* a shorted capacitor of wurtzite Zn0.67Mg0.33O (0001) between Rh(111) electrodes, 8 cation planes thick, ordered alloy with zigzag chains of the rarer cation, fcc Rh strained to fit the film, abrupt single-domain model, at the interface that the polarization points away from: r²SCAN+rVV10 (remark: not checked against measurements) area-normalised count of contacts from film oxygen to electrode rhodium 11.0 per nm², closest O(film)···Rh(electrode) contact 2.10 Å, mean separation of film O and electrode Rh atoms in contact across the interface 2.22 Å, area-normalised count of contacts from film zinc to electrode rhodium 11.0 per nm², closest Zn(film)···Rh(electrode) contact 2.72 Å, mean separation of film Zn and electrode Rh atoms in contact across the interface 2.95 Å
* slab of Pca2_1 Hf<sub>0.5</sub>Zr<sub>0.5</sub>O<sub>2</sub>(111) in contact on both sides with the (111) surface of short-circuited rhodium electrodes, 6 cation planes thick, ordered alloy, fcc Rh strained to fit the film, abrupt single-domain model, polarization counted from cubic fluorite, with 1/2 O removed for each outermost cation at its top interface, polarized away from the top interface, at the interface that the polarization points toward: r²SCAN+rVV10 (remark: not checked against measurements) area-normalised count of contacts from film oxygen to electrode rhodium 6.6 per nm², closest O(film)···Rh(electrode) contact 2.01 Å, mean separation of film O and electrode Rh atoms in contact across the interface 2.06 Å, area-normalised count of contacts from film zirconium to electrode rhodium 17.7 per nm², closest Zr(film)···Rh(electrode) contact 2.85 Å, mean separation of film Zr and electrode Rh atoms in contact across the interface 3.34 Å